DFT results

* bare AlN(10-10) surface, surface Al atom (bonded to 3 N, and to N of the adsorbate; level with the adsorbate-free surface's top heavy atom) beside intact adsorbed Hf(NMe2)4, adsorbed at a surface density of 0.59 × 10¹⁴ per cm²: HSE06 ΔSCF on r2SCAN+rVV10 geometries (remark: its lab check passed, but had no case like this; partly dissociated, with a bond stretched by over 18%) Al 2p3/2 CLS relative to the substrate component 0.60 eV
* hydroxylated (1-102)-oriented α-Al2O3 slab with 4.1 singly coordinated and 4.1 bridging OH groups per nm², surface Al atom (bonded to 6 O; 1.7 Å below the adsorbate-free surface's top heavy atom) beside reacted HBr (split into Br (on Al) and H (on O)), adsorbed at a surface density of 0.82 × 10¹⁴ per cm²: PBEsol ΔSCF on r2SCAN+rVV10 geometries (remark: its lab check passed, but had no case like this; other products may be lower) Al 2p3/2 CLS relative to the substrate component 0.29 eV
* bare TiN(100) surface, Al atom (in AlCl2; bonded to 2 Cl, and to N and Ti of the surface) of the adsorbed product of the step AlCl3 → AlCl2* + Cl*, adsorbed at a surface density of 0.86 × 10¹⁴ per cm²: RPBE ΔSCF on r2SCAN+rVV10 geometries (remark: not checked against measurements; the product may have lower forms) E_B(Al 2p3/2) + Φ(adsorbate-free surface) − E_B(Al 2p3/2 of Al bonded to 3 Cl in gas-phase AlCl3) -6.30 eV